At the DFT (r2SCAN) level, Ge at the P position (GeP) (site 3 of 6) in Al2In5NP6 [P1, No. 1] (1 in 12) shows a substitution energy E_sub of 2.20 eV.
At the hybrid DFT (HSE06) level, the (100) surface of PbB2Se4 [I422] (11.1 Å film) shows an electron affinity χ of 3.76 eV.
According to DFT (PBEsol), the (110) NiMg5 surface [P4/mmm, No. 123] (6.6 Å film) (remark: doubtful) has a D(E) averaged from about 0.2 eV below to about 0.2 eV above EF of 0.558 states/eV per atom.
At the DFT (r2SCAN) level, a neutral Ba vacancy (VBa) in MgCaBa [I4mm, No. 107] (27-atom cell, from the pure elements) shows an E_form of 1.42 eV.
At the DFT (PBEsol) level, alpha-magnesium silver antimonide shows a D(E) averaged from about 0.4 eV below to about 0.4 eV above EF of 0.120 states/eV per atom.
According to DD-RSH-CAM, a neutral Cd vacancy (site 2 of 2) in Mg2Cd2Zn3O7 [R3m] (42-atom cell) has a calculated energy gap between occupied and unoccupied states of 1.238 eV, a total spin moment ms of the cell of 2 Bohr magnetons and a largest local spin magnetic moment μ_spin of 0.837 Bohr magnetons.
According to DFT (PBEsol), Cr3Si-type PtMo3 has a Poisson's ratio (Voigt–Reuss–Hill average) of 0.351, a polycrystalline longitudinal sound velocity of 5.640 km s⁻¹, an aggregate shear-wave velocity VS of 2.700 km s⁻¹ and a θD from the mean sound velocity of 365.1 K.
According to MGGAC, Ti2Zr2CN3 [R3m, No. 160] has a D(E) averaged from about 0.2 eV below to about 0.2 eV above EF of 0.327 states/eV per atom.
At the HSE06+D3(BJ) level, S at the Se position (SSe) (3-fold site) in BiSb5Se2Te7 [P3m1, No. 156] (1 in 6) (remark: doubtful: it includes the strain energy of another functional's geometry) shows a substitution energy E_sub of 0.05 eV.
At the DFT (r2SCAN) level, a (001) thin film of Zn2Au2Ni (about 11 Å thick (on the ordered crystal's own axes)) shows a calculated Eg of 0.00 eV.
At the DFT (PBEsol) level, In substituting for Al (next to 2 P and 2 Sb) in Ga4Al2P3Sb3 [Cm] (1 in 6) shows a substitution energy E_sub of 0.33 eV.
According to DFT (r2SCAN), the (11-20) AlW2 surface [P-3m1, No. 164] (11.1 Å film) has a workfunction of 4.88 eV.
According to HSE06+D3, a free-standing 2D crystal of Sc2Se3 (scandium(III) selenide) [P-3m1, No. 164] (2 layers) has an ionization potential (IP) of 6.97 eV.
According to DFT-LDA, Mg2La2BiSbO [Cmcm] (remark: doubtful: it includes the strain energy of another functional's geometry) has a formation energy per atom of -1.41 eV/atom.
According to DFT (PBEsol), Sc2Te [C2/m, No. 12] has a θD from the mean sound velocity of 268.6 K.
At the DFT-LDA level, Nb at the Ti position (NbTi) (14-fold site) in Ga2Ti6C [P-62m, No. 189] (1 in 18) (remark: doubtful: it includes the strain energy of another functional's geometry) shows a substitution energy E_sub of 0.36 eV.
According to DFT (r2SCAN), In2Te [P-3m1, No. 164] has a lattice parameter a of 4.448 Å, a length of lattice vector c of 5.466 Å, a crystal density of 6.335 g/cm3, an average distance from each atom to its closest neighbor of 3.132 Å and an average bond length from In to its 6 closest atoms of 3.157 Å. In the lab, In2Te (phase not stated) shows a density of 6.47 g/cm³.
According to hybrid DFT (HSE06), Rh at the Si position (RhSi) (4-fold site) in gamma-silicon nitride (4.17% Rh) has a calculated widest gap in the density of states around EF of 1.927 eV, a calculated energy gap between occupied and unoccupied states of 0.000 eV, a total spin moment ms of the cell of 1 Bohr magnetons and a largest local spin magnetic moment μ_spin of 0.521 Bohr magnetons. Experiment gives undoped Si3N4 (γ, spinel, Fd-3m) a band gap of 5.05 eV.
At the hybrid DFT (HSE06) level, the (0001) surface of CaIrO3 (calcium iridate) [R-3, No. 148] (19.4 Å film) shows a D(E) averaged from about 0.2 eV below to about 0.2 eV above EF of 0.100 states/eV per atom, a DOS spin polarization near EF of -100 % and a largest local spin magnetic moment μ_spin of 0.587 Bohr magnetons.
At the hybrid DFT (HSE06) level, the (100) surface of CaMgP [I4/mmm] (4.1 Å film) shows a calculated Eg of 0.79 eV.
According to HSE12, Cu at the Ir position (Cu_Ir) (site 4 of 4) in Ni2Ir8V [P-1, No. 2] (1 in 24) has a D(E) averaged from about 0.4 eV below to about 0.4 eV above EF of 0.584 states/eV per atom.
According to optB88-vdW, AlGa4BN4Sb2 [Cm, No. 8] has a calculated Eg of 0.00 eV.
At the DFT (r2SCAN) level, a neutral Cl vacancy (VCl) (site 1 of 2) in CoZr6Cl15 [Im-3m, No. 229] (44-atom cell) shows an average nearest-neighbor outward relaxation at the defect site of 0.098 Å and a maximum change in position of a host atom of 0.098 Å.
According to hybrid DFT (HSE06), a neutral Nb vacancy (VNb) (next to 1 Pd and 7 Ta) in PdNb6Ta5 [Immm, No. 71] (24-atom cell) has a D(E) averaged from about 0.4 eV below to about 0.4 eV above EF of 0.884 states/eV per atom.
At the MACE-MPA-0 (machine-learned potential) level, SnZrCa2P3N [Pm, No. 6] shows a formation energy per atom of -0.80 eV/atom.
At the TPSSh level, davemaoite (calcium metasilicate) [Pm-3m, No. 221] shows a calculated widest gap in the density of states around EF of 5.329 eV and a calculated energy gap between occupied and unoccupied states of 5.329 eV.
At the DFT (PBEsol) level, Ru3CaBaO10 [Cm, No. 8] (remark: doubtful: the cell and its end members may not have kept one structure) shows a mixing energy relative to Ba2Ru3O10 and Ca2Ru3O10 in the C2/m structure of 8.365 meV atom⁻¹.
At the DFT (r2SCAN) level, Mg5Pt6Al [Immm] shows a formation energy per atom of -0.96 eV/atom.
At the DFT (r2SCAN) level, a neutral Se vacancy (site 2 of 3) in Zn7Se6Te [Imm2] (28-atom cell, from the pure elements) (remark: doubtful: it includes the strain energy of another functional's geometry) shows an E_form of 3.74 eV.
According to r2SCAN+D3(BJ)-ATM, a neutral Nb vacancy (VNb) (site 1 of 5) in Al3MoNb12 [Pmmm, No. 47] (32-atom cell) has a D(E) averaged from about 0.4 eV below to about 0.4 eV above EF of 0.979 states/eV per atom.
According to WC, mitrofanovite Pt3Te4 [R-3m] has a D(E) averaged from about 0.4 eV below to about 0.4 eV above EF of 0.345 states/eV per atom.
According to DFT (r2SCAN), AuHf4GeN2 [P-6m2, No. 187] has a D(E) averaged from about 0.4 eV below to about 0.4 eV above EF of 0.366 states/eV per atom.